Computed values

When intermetallic AgAl3 (Cmmm, orthorhombic) is calculated with DFT-PBEsol, the D(E) averaged from about 0.2 eV below to about 0.2 eV above EF is 0.354 states/eV per atom, the polycrystalline shear modulus in the Voigt-Reuss-Hill approximation is 31.83 GPa, the Young's modulus (Voigt–Reuss–Hill average) is 85.73 GPa, the VRH Poisson's ratio is 0.347, the isotropic aggregate VP is 5.308 km/s and the polycrystalline transverse sound velocity is 2.572 km/s.